Calculated properties

At the r²SCAN level, the (010) facet of orthorhombic IrY$_2$LaN (Cmcm) shows a WF of 3.08 eV.
According to r²SCAN, the (001) facet of monoclinic Hg$_2$AgHf$_4$N$_2$ (P2/m) has a WF of 4.29 eV.
At the GGA-PBEsol level, the (211) facet of α-zirconium monosilicide (Pnma) shows a WF of 3.79 eV.
According to r²SCAN, the (100) facet of half-Heusler SnAuMg has a WF of 4.28 eV.
Experiment gives WSi2 (I4/mmm) a work function of 4.62 eV. According to GGA-PBEsol, the (041) facet of monoclinic tungsten disilicide (C2/m) has a WF of 4.81 eV.
According to r²SCAN, the (0001) facet of hexagonal Hf$_5$Hg$_4$N$_4$ (P6$_3$/mmc) has a WF of 4.49 eV.
At the r²SCAN level, the (010) facet of orthorhombic Au$_6$CuCa$_3$Ge$_4$ (Imm2) shows a WF of 3.53 eV.
According to r2SCAN+rVV10, the (21$\bar{3}$0) facet of hexagonal Mo$_3$CsSe$_3$ (P6$_3$/m) has a WF of 3.30 eV.
At the r2SCAN+rVV10 level, the (102) facet of gamma′-AlCu$_3$ shows a WF of 4.84 eV.
According to r2SCAN+rVV10, the (0001) facet of rhombohedral zinc tin phosphide (R$\bar{3}$m) has a WF of 6.07 eV.
According to r²SCAN, the (010) surface of NaBa2Y3Ag3Te9 (Cmcm) has a WF of 3.50 eV.
According to r²SCAN, the (100) facet of tetragonal ZnCu$_4$MgSc$_4$ (P4/m) has a WF of 3.74 eV.
According to r2SCAN+rVV10, the (011) facet of orthorhombic TaMnN$_2$ (Cmcm) has a WF of 4.06 eV.
According to r²SCAN, the (0001) facet of hexagonal Ga$_2$Hf$_2$N (P6$_3$/mmc) has a WF of 4.39 eV.
At the r2SCAN+rVV10 level, the (111) facet of orthorhombic CrRb$_3$Se$_4$ (Pnma) shows a WF of 3.56 eV.
At the r2SCAN+rVV10 level, the (0001) facet of rhombohedral Cs$_3$B$_2$C$_6$ (R$\bar{3}$m) shows a WF of 1.86 eV.
According to r²SCAN, the (213) surface of HfTiPd2 (I4/mmm) has a WF of 3.75 eV.
At the r²SCAN level, the (331) facet of L21 SnMnRh$_2$ shows a WF of 4.32 eV.
At the r²SCAN level, the (100) facet of cubic ZnCu$_4$Zr (F$\bar{4}$3m) shows a WF of 4.68 eV.
At the DFT-LDA level, the (113) facet of tetragonal Pt$_5$TiSi (P4/mmm) shows a WF of 5.47 eV.
According to r²SCAN, the (001) facet of monoclinic Mg$_3$Sc$_4$Si$_2$ (P2/m) has a WF of 3.53 eV.
At the r²SCAN level, the (100) facet of half-Heusler IrHfAs shows a WF of 3.98 eV.
According to r²SCAN, the (10$\bar{1}$4) facet of rhombohedral Zr$_4$HfMgN$_6$ (R$\bar{3}$m) has a WF of 2.91 eV.
According to r²SCAN, the (110) surface of Sc6Ir2O (P21/c) has a WF of 3.18 eV.
According to r²SCAN, the (112) facet of tetragonal AlNi$_4$Ti$_2$Ge (P4/mmm) (no spin) has a WF of 4.28 eV.
According to r2SCAN+rVV10, the (010) facet of orthorhombic Sc$_5$AsS$_4$ (Immm) has a WF of 2.89 eV.
At the r²SCAN level, the (010) facet of orthorhombic WNaO$_3$ (Cmcm) shows a WF of 2.61 eV.
At the r²SCAN level, the (30$\bar{3}$1) facet of hexagonal NiLaLi (P$\bar{6}$2m) (no spin) shows a WF of 2.72 eV.
At the r²SCAN level, the (100) facet of tetragonal W$_5$Ge$_3$ (I4/mcm) shows a WF of 4.19 eV.
At the GGA-PBEsol level, the (112) surface of TaNiP (Pnma) (no spin) shows a WF of 4.67 eV.
At the r²SCAN level, the (211) facet of tetragonal Rh$_2$RaP$_4$ (I4/mmm) shows a WF of 3.78 eV.
At the r2SCAN+rVV10 level, the (111) facet of cubic Al$_2$RhNi (Fm$\bar{3}$m) (no spin) shows a WF of 4.55 eV.